With r²SCAN, we obtain for W₃Ge₂ [P4/mmm, no. 123] a theoretical VBM–CBM gap of 0.00 eV.
Calculations on MnSnVO₆ [P4₂nm, no. 102] with r²SCAN+U+rVV10 yield a maximum local magnetic moment of 2.68 μB, a J_s of 0.50 T and a ferromagnetic stabilization energy relative to the lowest competing magnetic order of 2 meV per magnetic atom.
Calculations on BiTi₂O₅ [C2/m, no. 12] with r²SCAN+U+rVV10 yield an enthalpy of formation of -2.70 eV per atom.
Calculations on Hf₆MnCo₉Si₂ [P3̄m1, no. 164] with a learned potential, on a structure that the potential relaxed and DFT didn't yield a mean atomic volume of the structure optimised with a machine-learned potential and not with DFT of 13.66 Å^3/atom, a ΔE_f with both energy and relaxation from an ML potential instead of DFT of -0.521 eV per atom and a MLIP energy above competing phases (MLIP-relaxed structure, no DFT relaxation) of 6 meV atom⁻¹.
Calculations on CrSeI [I41md] with r²SCAN+rVV10 yield a net magnetic moment μ of 1.00 μB/atom.
Calculations on Zr₂Fe₃Si [P6₃/mmc, no. 194] with GGA-PBEsol (remark: the magnetic order is undecided) yield a maximum local magnetic moment of 1.52 μB, a J_s of 0.54 T, an absolute value of the spin polarization at E_F of 10 % and a ferromagnetic stabilization energy relative to the lowest competing magnetic order of 4 meV per magnetic atom.
With r²SCAN+U, we obtain for Cu₂NiCl₆ [C2/m, no. 12] an incompressibility of 17 GPa.
Calculations on Hf₂TiO₅ [Cmcm, no. 63] (NM calculation) with r²SCAN+U yield a mass per unit volume of 7.46 g/cm³.
Calculations on Zr4VFe6Al [P-3m1] with GGA-PBEsol yield a maximum local magnetic moment of 1.39 μB, a J_s of 0.00 T, an absolute value of the spin polarization at E_F of 0.00 % and a ferromagnetic stabilization energy relative to the lowest competing magnetic order of -8 meV per magnetic atom.
Calculations on K4PbO3(O2) [P-1] with HSE yield a theoretical minimum direct band gap of 2.38 eV and a theoretical band gap with SOC of 2.40 eV.
With r²SCAN, we obtain for YAl₃N₄ [Cm, no. 8] an atomic volume of 12.2 Å^3/atom.
Calculations on Y₂Fe₁₄Co₃(112̄0) [R3̄m, no. 166] with r²SCAN yield a γ_surf of 2.16 J m-2.
Calculations on RhPdZn₂ [P4/mmm, no. 123] with r²SCAN yield an incompressibility of 180 GPa.
Calculations on Zn2BeO3 [Cmc21] with r²SCAN yield a theoretical VBM–CBM gap of 2.68 eV.
Calculations on Zr₂Mo₂Si [C2/m, no. 12] with r²SCAN yield an enthalpy of formation of -0.38 eV per atom.
Calculations on ScMn₂Ir₃Si₃ [Pnma, no. 62] with r²SCAN yield a modulus of elasticity in shear of 90 GPa and an E-modulus of 230 GPa.